r2SCAN predicts that ScPd₅Ag₂ [I4/mmm] has an interband ε_2 at 0.5 eV of 33, an interband ε_2 at 0.75 eV of 48, an interband ε_2 at 1 eV of 48, an interband ε_2 at 1.25 eV of 31, an interband ε_2 at 1.5 eV of 26 and an interband ε_2 at 2 eV of 24. HSE06 gives Rb₂NaCoF₆ [Immm] a theoretical direct gap E_g^dir of 4.09 eV. r2SCAN predicts that CsCrP₂S₇ [C2] has an elastic stiffness constant C46 of -0.3 GPa. r2SCAN gives MgMnSe₂ [P4/mmm] an energy above the ground-state hull of 26 meV per atom, an E_coh per atom of 3.68 eV atom⁻¹ and a volumetric mass density of 4.87 g/cc. r2SCAN gives Sn2GeSi [I-42d] an enthalpy of formation of 0.09 eV atom⁻¹. r2SCAN predicts that ScPt₅Al₂ [I4/mmm] has a (ρλ)_max (worst transport axis) of 25.1 ×10⁻¹⁶ Ω m². r2SCAN gives ScIrAl [Pnma] an enthalpy of formation of -1.04 eV atom⁻¹. r²SCAN + SOC predicts that MgCo [P4/nmm] has a magnetocrystalline anisotropy constant of -1.97 MJ/m³, a magnetocrystalline anisotropy energy of -0.38 meV per magnetic atom and a magnetization due to electron spin of 0.67 T. r2SCAN predicts that BaMnS₃ [Pnma] has an average Ba Bader charge of 1.55 e, an average Mn Bader charge of 1.34 e and an average S Bader charge of -0.96 e. r²SCAN+rVV10 predicts that CsYGeCl6 [P312] has a Cl 3p electron count per atom (filled states) of 5.5 and a centroid of the occupied Cl 3p PDOS (E_VBM = 0) of -2.23 eV. r2SCAN predicts that CuMgVO₄ [Cmcm] has a CBM effective mass of 5.90 mₑ. HSE06 gives SrSi(AsO4)2 [C2/m] a theoretical direct gap E_g^dir of 5.70 eV and a theoretical energy gap including spin-orbit interaction of 5.56 eV.